BEEF-vdW on rev-vdW-DF2 geometries run on bare Ta(110), ordered monolayer of the phosphonic acid C6H7O3P (R-PO(OH)2 → RPO3* + H2, R = phenyl), 5.21 molecules per nm², 2 per cell (remark: this kind of calculation missed its lab check; such changes were mostly too negative) finished: WF shift vs. uncoated substrate = -2.87 eV
optB88-vdW on rev-vdW-DF2 geometries run on clean wz-ZnO(10-10) surface, ordered monolayer of the thiol C6HF5S (R-SH → RS* + H*, R = pentafluorophenyl, H* on a surface anion), 3.98 × 10¹⁴ molecules/cm², 2 per cell (remark: this kind of calculation missed its lab check; such changes were mostly too negative) finished: ΔΦ (vacuum level shift, no band bending) = 0.89 eV
r²SCAN+rVV10 on rev-vdW-DF2 geometries run on unfunctionalized NiAl(110), ordered monolayer of the phosphonic acid C2H7O3P (R-PO(OH)2 → RPO3H* + ½ H2, R = ethyl), 4.33 × 10¹⁴ molecules/cm², 1 per cell (remark: this kind of calculation missed its lab check; such changes were mostly too negative) finished: WF shift vs. uncoated substrate = -2.07 eV
r²SCAN+rVV10 on rev-vdW-DF2 geometries run on hydroxylated rutile SnO2(110), with 4.7 terminal OH and 4.7 bridging OH per nm², ordered monolayer of the silanetriol C12H28O3Si (O-H* + R-Si(OH)3 → O-Si(OH)2R* + H2O, R = dodecyl), 3.11 × 10¹⁴ molecules/cm², 2 per cell (remark: this kind of calculation missed its lab check; sensitive to the slab's thickness; such changes were mostly too negative; the silanes aren't cross-linked) finished: ΔΦ (vacuum level shift, no band bending) = 0.26 eV
optB88-vdW on rev-vdW-DF2 geometries run on bare Ni(111) substrate, ordered monolayer of the sulfonic acid C4H10O3S (R-SO3H → RSO3* + ½ H2, R = butyl), 4.81 × 10¹⁴ molecules/cm², 1 per cell (remark: this kind of calculation missed its lab check; such changes were mostly too negative; noisy by about 0.05 eV) finished: WF shift vs. uncoated substrate = -0.61 eV
rev-vdW-DF2 run on bare rutile TiO2(110), ordered monolayer of the carboxylic acid C7HF5O2 (R-COOH → RCOO* + H*, R = pentafluorophenyl, H* on a surface anion), 2.61 × 10¹⁴ molecules/cm², 1 per cell (remark: this kind of calculation missed its lab check; sensitive to the slab's thickness; such changes were mostly too negative) finished: ΔΦ (vacuum level shift, no band bending) = -0.64 eV
BEEF-vdW on rev-vdW-DF2 geometries run on bare Rh(111) substrate, ordered monolayer of the carboxylic acid C13H10O2 (R-COOH → RCOO* + ½ H2, R = biphenyl-4-yl), 4.02 × 10¹⁴ molecules/cm², 2 per cell (remark: this kind of calculation missed its lab check; such changes were mostly too negative) finished: WF shift vs. uncoated substrate = -1.57 eV